Computed values

When Cl2 adsorbed on Si0.5Ge0.5(100), with OH on each dimer's Si and H on its Ge, on alternate sides of the row (coverage 0.82 per nm², reacted: split into Cl (on Ge) and Cl (on Si), 1 Cl-Cl bond opened) is calculated with r²SCAN+rVV10 (remark: not checked against measurements; one random arrangement of the alloy; other products may be lower), the reactive adsorption energy from the gas (negative if exothermic) is -3.79 eV.